* aqueous cleavage of the Si-Si bond of SiH2(NH2)-SiH3 (a cluster model of silicon-rich nitride) by F⁻, plus 3 explicit H2O, etchant conc. 1 M, proceeding associatively: ωB97M-V/SMD//B3LYP-D4 (remark: this method missed its lab check) gas-phase electronic contribution to the activation free energy at 25 °C -39.3 kJ/mol, implicit solvation contribution to the free energy barrier at 25 °C 32.9 kJ/mol, ΔZPE‡ at 25 °C 14.9 kJ/mol, finite-temperature enthalpy correction to the Gibbs free energy barrier (without ZPVE) at 25 °C -5.3 kJ/mol, entropic barrier −TΔS‡ at 25 °C 63.6 kJ/mol